First-principles data

LAK on r²SCAN geometries predicts that an In atom (bonded to 5 O; 2.56 Å from the defect) at interstitial H (charge +1; as a hydroxyl; nearest metals Ga at 2.6 Å, In at 2.6 Å, Zn at 2.6 Å, Zn at 2.9 Å and Ga at 3.2 Å) in InGaZnO$_4$ (amorphous) (remark: such values missed their lab check, which had only other elements; a learned potential made the glass; includes a lasting rearrangement of the glass) has a quadrupole coupling C_Q of ¹¹⁵In of 191 MHz.

r2SCAN predicts that an In atom (bonded to 6 O; 3.97 Å from the defect) at an O vacancy (charge +2; the missing O was bonded to 3 In and 1 Zn; nearest metals In at 2.2 Å, In at 2.6 Å, Zn at 2.7 Å, In at 2.7 Å and In at 3.3 Å) in amorphous indium gallium zinc oxide with an atomic ratio of In:Ga:Zn = 2:1:1 (remark: such values missed their lab check, which had only other elements; a learned potential made the glass; includes a lasting rearrangement of the glass) has a quadrupole coupling C_Q of ¹¹⁵In of -278 MHz and a field-gradient asymmetry η of 0.09.

r2SCAN gives an In atom (bonded to 6 O; to 5 O without the defect; 2.55 Å from the defect) at interstitial H (charge -1; as a hydroxyl; nearest metals Zn at 2.3 Å, Zn at 2.4 Å, In at 2.5 Å, Zn at 2.8 Å and Zn at 3.1 Å) in amorphous indium gallium zinc oxide with an atomic ratio of In:Ga:Zn = 1:1:2 (remark: such values missed their lab check, which had only other elements; a learned potential made the glass; metals trap two of the electrons, and in HSE06 such forms are almost never as stable as charge +1) a quadrupole coupling C_Q of ¹¹⁵In of -128 MHz and a field-gradient asymmetry η of 0.73.

LAK on r²SCAN geometries gives an In atom (bonded to 6 O; to 5 O without the defect; 2.64 Å from the defect) at interstitial H (charge -1; as a hydroxyl; nearest metals In at 2.6 Å, Zn at 2.7 Å, In at 2.7 Å, In at 2.7 Å and Zn at 2.8 Å) in amorphous indium-zinc oxide (2:1 In:Zn) (remark: such values missed their lab check, which had only other elements; a learned potential made the glass; it may ionize in a larger cell; metals trap two of the electrons, and in HSE06 such forms are almost never as stable as charge +1) a quadrupole coupling C_Q of ¹¹⁵In of 206 MHz.

LAK on r²SCAN geometries gives an In atom (bonded to 6 O; 3.82 Å from the defect) at an O vacancy holding one H (charge +1; as H on metal; the missing O was bonded to 3 In and 1 Zn; nearest metals In at 1.9 Å, In at 2.5 Å, In at 2.5 Å, Zn at 2.6 Å and In at 3.3 Å) in amorphous indium gallium zinc oxide with an atomic ratio of In:Ga:Zn = 5:1:3 (remark: such values missed their lab check, which had only other elements; a learned potential made the glass; includes a lasting rearrangement of the glass) a quadrupole coupling C_Q of ¹¹⁵In of 105 MHz.

HSE06 on r²SCAN geometries predicts that an In atom (bonded to 5 O; to 6 O without the defect; 2.74 Å from the defect) at interstitial H (charge +1; as a hydroxyl; nearest metals In at 2.5 Å, In at 2.6 Å, In at 2.7 Å, In at 2.7 Å and In at 2.7 Å) in In$_2$O$_3$ (amorphous) (remark: such values missed their lab check, which had only other elements; a learned potential made the glass) has a quadrupole coupling C_Q of ¹¹⁵In of 390 MHz.

HSE06 on r²SCAN geometries gives an In atom (bonded to 6 O; 2.68 Å from the defect) at interstitial H (charge -1; as H on metal; nearest metals Ga at 1.8 Å, In at 2.0 Å, In at 2.7 Å, In at 3.1 Å and In at 3.4 Å) in amorphous In-Ga oxide (In:Ga = 1:1) (remark: such values missed their lab check, which had only other elements; a learned potential made the glass; usually not the lowest form at this charge; includes a lasting rearrangement of the glass) a quadrupole coupling C_Q of ¹¹⁵In of -182 MHz.

LAK on r²SCAN geometries predicts that an In atom (bonded to 5 O and 1 H; to 5 O without the defect; 1.83 Å from the defect) at interstitial H (charge -1; as H on metal; nearest metals Zn at 1.8 Å, In at 1.8 Å, Ga at 2.6 Å, Zn at 2.9 Å and Zn at 3.0 Å) in amorphous indium gallium zinc oxide with an atomic ratio of In:Ga:Zn = 1:3:2 (remark: such values missed their lab check, which had only other elements; a learned potential made the glass; usually not the lowest form at this charge) has a quadrupole coupling C_Q of ¹¹⁵In of 272 MHz.

HSE06 on r²SCAN geometries predicts that an In atom (bonded to 6 O; 3.90 Å from the defect) at interstitial H (charge +1; as a hydroxyl; nearest metals Zn at 2.4 Å, Zn at 2.6 Å, In at 2.6 Å, In at 2.8 Å and In at 3.0 Å) in amorphous indium-zinc oxide (1:1 In:Zn) (remark: such values missed their lab check, which had only other elements; a learned potential made the glass) has a quadrupole coupling C_Q of ¹¹⁵In of 125 MHz.

LAK on r²SCAN geometries predicts that an In atom (bonded to 5 O at 2.05 to 2.35 Å) in amorphous indium gallium zinc oxide with an atomic ratio of In:Ga:Zn = 1:3:6 (defect-free, quenched sample 1) (remark: such values missed their lab check, which had only other elements; a learned potential made the glass) has a quadrupole coupling C_Q of ¹¹⁵In of 236 MHz.

LAK on r²SCAN geometries gives an In atom (bonded to 5 O; 3.42 Å from the defect) at an O vacancy holding one H (charge +1; as H on metal; the missing O was bonded to 4 In; nearest metals In at 2.2 Å, In at 2.2 Å, In at 2.5 Å, In at 3.1 Å and Zn at 3.4 Å) in amorphous indium gallium zinc oxide with an atomic ratio of In:Ga:Zn = 10:1:1 (remark: such values missed their lab check, which had only other elements; a learned potential made the glass) a quadrupole coupling C_Q of ¹¹⁵In of 396 MHz.

r²SCAN with semicore states predicts that an In atom (bonded to 5 O at 2.08 to 2.23 Å) in amorphous indium gallium zinc oxide with an atomic ratio of In:Ga:Zn = 4:1:1 (defect-free, quenched sample 1) (remark: such values missed their lab check, which had only other elements; a learned potential made the glass) has a quadrupole coupling C_Q of ¹¹⁵In of 293 MHz.

LAK on r²SCAN geometries predicts that an In atom (bonded to 5 O; 3.91 Å from the defect) at an O vacancy holding one H (charge +1; as H on metal; the missing O was bonded to 2 In and 2 Zn; nearest metals Zn at 1.9 Å, In at 2.0 Å, In at 2.2 Å, Zn at 2.4 Å and Zn at 3.0 Å) in amorphous indium gallium zinc oxide with an atomic ratio of In:Ga:Zn = 5:1:6 (remark: such values missed their lab check, which had only other elements; a learned potential made the glass) has a quadrupole coupling C_Q of ¹¹⁵In of -316 MHz.

r2SCAN predicts that an In atom (bonded to 6 O at 2.12 to 2.39 Å) in amorphous indium gallium zinc oxide with an atomic ratio of In:Ga:Zn = 4:2:3 (defect-free, quenched sample 4) (remark: such values missed their lab check, which had only other elements; a learned potential made the glass) has a quadrupole coupling C_Q of ¹¹⁵In of -181 MHz and a field-gradient asymmetry η of 0.56.

LAK on r²SCAN geometries predicts that an In atom (bonded to 6 O; 3.05 Å from the defect) at interstitial H (charge -1; as H on metal; nearest metals Zn at 1.7 Å, In at 2.0 Å, Zn at 3.0 Å, In at 3.0 Å and Zn at 3.5 Å) in amorphous indium gallium zinc oxide with an atomic ratio of In:Ga:Zn = 2:1:3 (remark: such values missed their lab check, which had only other elements; a learned potential made the glass; usually not the lowest form at this charge) has a quadrupole coupling C_Q of ¹¹⁵In of -311 MHz.

HSE06 on r²SCAN geometries predicts that an In atom (bonded to 5 O at 2.12 to 2.46 Å) in amorphous indium gallium zinc oxide with an atomic ratio of In:Ga:Zn = 1:1:4 (defect-free, quenched sample 1) (remark: such values missed their lab check, which had only other elements; a learned potential made the glass) has a quadrupole coupling C_Q of ¹¹⁵In of -210 MHz.